Calculated properties

| Formula | Case | Functional | Remark | Arrhenius E_a for molecular desorption at 400 °C [eV] | Common logarithm of k_des in s⁻¹ for the molecularly adsorbed species leaving intact at 250 °C | Common logarithm of k_des in s⁻¹ for the molecularly adsorbed species leaving intact at 400 °C | Common logarithm of k_des in s⁻¹ for the molecularly adsorbed species leaving intact at 550 °C |
|---|---|---|---|---|---|---|---|
| amorphous SiO2 surface bearing 4.1 OH groups per nm² | MoO2Cl2 adsorbed on a full inhibitor layer of acetylacetone (enol) (bound by Hacac → C5H7O2* + H*; 0.7 per nm²), 1.45 nm² supercell | transition-state theory on rev-vdW-DF2//r²SCAN+rVV10 | not checked against measurements; one patch of a glass that a learned potential made; the slab has a lower form; with estimated vibrations | 0.67 | 10.0 | 11.4 | 12.3 |